First-principles data

| formula | system | theory | remark | Eb = E_slab + E_atom − E_slab+atom [eV] |
|---|---|---|---|---|
| a single Pt adatom on Rh(111) | unreacted with the surface | RPBE | the same calculation in r2SCAN+rVV10 missed its lab check | 4.05 |
| single Rh adatom on hydroxylated monoclinic HfO2(-111), with 2.3 terminal OH and 2.3 bridging OH per nm² | unreacted on the surface | PBEsol | the same calculation in r2SCAN+rVV10 missed its lab check; may include a change of the surface itself | 3.44 |
| single Ag adatom on W(110)-(2×1)-O with 0.5 ML of O in threefold hollow sites | unreacted on the surface | r2SCAN+rVV10 | this method missed its lab check | 2.51 |
| Rh/Ge(100)-p(2×2) (single adatom, clean surface with buckled dimers) | surface reaction allowed | HSE06+D3(BJ)//r2SCAN+rVV10 | the same calculation in r2SCAN+rVV10 missed its lab check; an atom lies within the surface; it reacts with the surface, and a lower structure may well be missing | 5.29 |
| one Zn atom adsorbed on F-covered TiN(111) (1 ML F at the positions of the next N plane) | unreacted on the surface | r2SCAN+rVV10 | this method missed its lab check; an idealized termination | 0.11 |
| a single Rh adatom on bare hexagonal La2O3(0001) | unreacted with the surface | HSE06+D3(BJ)//r2SCAN+rVV10 | the same calculation in r2SCAN+rVV10 missed its lab check | 2.14 |
| single Fe adatom on bare CoSi2(111), ending in a Si-Co-Si trilayer | unreacted on the surface | r2SCAN+rVV10 | this method missed its lab check | 5.55 |
| single Ti adatom on α-cristobalite SiO2(101) with 2.4 OSiMe3 and 2.4 OH per nm² | unreacted on the surface | PBEsol | the same calculation in r2SCAN+rVV10 missed its lab check; may include a change of the surface itself; an atom lies within the surface | 1.02 |
| a single Ta adatom on bare β-Si3N4(0001) | unreacted with the surface | rev-vdW-DF2 | the same calculation in r2SCAN+rVV10 missed its lab check; the intact adatom is only metastable; the surface is metastable, as it has a lower form | 8.31 |
| Nb/hydroxylated α-Al₂O₃(0001) (single adatom, 15.3 bridging OH per nm²) | unreacted on the surface | PBEsol | the same calculation in r2SCAN+rVV10 missed its lab check; rests on an intact structure that is metastable against reacting with the surface; the program warned about an electronic state | 1.45 |
| single Fe adatom on bare rutile TiO2(110) | unreacted on the surface | PBEsol | the same calculation in r2SCAN+rVV10 missed its lab check; depends on the slab's thickness | 3.36 |